Calculated properties

Within r²SCAN, TaNbN2 [Imm2] (+0.8% biaxial strain in the (001) plane) is found to have a longest distance from N to its first shell of neighbours of 2.246 Å and a strain normal to the (001) plane of -0.438 %.

HfFe<sub>4</sub>Co [F-43m, No. 216] was studied in LAK (remark: doubtful: it includes the strain energy of another functional's geometry), where its formation energy equals 0.03 eV per atom.

Within vdW-DF-C09, IrAsS [Pmn2<sub>1</sub>, No. 31] is found to have a calculated smallest direct gap of 1.530 eV.

C<sub>12</sub>H<sub>14</sub>Ru [P2<sub>1</sub>2<sub>1</sub>2<sub>1</sub>, No. 19] was studied in rVV10 (remark: without LO-TO splitting), where its highest zone-center phonon equals 3116 cm⁻¹.

Nb<sub>4</sub>W<sub>2</sub>Mo<sub>3</sub> [P-3m1, No. 164] was studied in r²SCAN, where its density of states within about 0.2 eV of the Fermi level equals 0.548 states/eV per atom.

KVCl<sub>6</sub> [F-43m, No. 216] was studied in rSCAN (remark: doubtful: it includes the strain energy of another functional's geometry), where its formation energy equals -1.45 eV per atom.

Within HSE, NiSbO<sub>2</sub> [C222<sub>1</sub>, No. 20] (magnetic moments reversed on every other (001) plane) is found to have a magnetic moment of 0.00 μB per atom.

Cr<sub>3</sub>Al<sub>4</sub> [I4/mmm, No. 139] (under biaxial strain of -2.4% in the (001) plane) was studied in LDA, where its density of states within about 0.2 eV of the Fermi level equals 0.530 states/eV per atom, its spin polarisation near the Fermi level equals -5.29 % and its largest spin moment on one atom equals 1.574 μB.

Within vdW-DF-cx, Ta3MoC4 [R-3m] is found to have a density of states within about 0.2 eV of the Fermi level of 0.369 states/eV per atom.

Ta6O [C2/m] (at 9 GPa) was studied in BEEF-vdW, where its density of states within about 0.4 eV of the Fermi level equals 0.636 states/eV per atom.

Within GGA-PBEsol, Mg<sub>2</sub>Hg<sub>2</sub>SSe<sub>3</sub> [R3m, No. 160] (uniaxial strain ε = -0.75% along [1-100]) is found to have a volume of 26.6 Å³ per atom.

Within GGA-PBEsol, KAgGaBO<sub>4</sub> [I-4, No. 82] is found to have a volume of 11.9 Å³ per atom.

CTe<sub>2</sub> [Cmce, No. 64] (P = 6 GPa) was studied in HSE06+D3(BJ), where its calculated band gap equals 0.00 eV.

BaOsF6 [R-3m] was studied in r²SCAN (remark: doubtful), where its hole mass (harmonic mean over directions) equals 8.005 m_e.

CdZnTe2 [Pmn21] was studied in HSE, where its density equals 5.619 g/cm³ and its mean distance to the nearest neighbour equals 2.701 Å.

Within LDA, Fe<sub>3</sub>Al [Fm-3m, No. 225] (uniaxial strain ε = -3.6% along [111]) is found to have a magnetic moment of 0.77 μB per atom. In the lab, unstrained Fe3Al (Fm-3m) shows a saturation moment per atom of 1.3 μB.

Within evGW@r²SCAN, SnWO<sub>5</sub> [C2, No. 5] (uniaxial strain ε = +1% along [010]) is found to have a calculated smallest direct gap of 4.850 eV.

Within rev-vdW-DF2, N [P4<sub>2</sub>/mnm, No. 136] (remark: doubtful) is found to have a volume of 20.4 Å³ per atom.

Within r²SCAN, In<sub>2</sub>GaAlSb<sub>4</sub> [Amm2, No. 38] (under biaxial strain of +0.5% in the (001) plane) is found to have an energy relative to the unstrained cell of 0.366 meV/atom and a mean in-plane stress, positive in tension of 0.369 GPa.

Within SevenNet-0 (machine-learned potential), RuCo<sub>2</sub>GeSi<sub>2</sub> [Amm2, No. 38] (uniaxial strain ε = -1% along [001]) is found to have an energy relative to the unstrained cell of 0.411 meV/atom and a uniaxial stress, positive in tension of -1.093 GPa.

Within HSEsol, SnPtO<sub>4</sub> [Cmmm, No. 65] is found to have a calculated smallest direct gap of 1.565 eV and a hole mass (harmonic mean over directions) of 1.430 m_e.

CaAu2GeS2Se2 [C2] (+1.2% biaxial strain in the (100) plane) was studied in HSE06+D3, where its calculated band gap equals 1.84 eV.

Within GGA-PBEsol, SmTi<sub>2</sub>AlN [P4/mmm, No. 123] (P = 3 GPa) is found to have a density of states within about 0.2 eV of the Fermi level of 1.807 states/eV per atom, a spin polarisation near the Fermi level of 58.25 % and a largest spin moment on one atom of 5.257 μB.

Within PBEsol+SOC, FeIn<sub>4</sub> [Im-3m, No. 229] (parallel (FM) spin order) is found to have a magnetic moment of 0.36 μB per atom.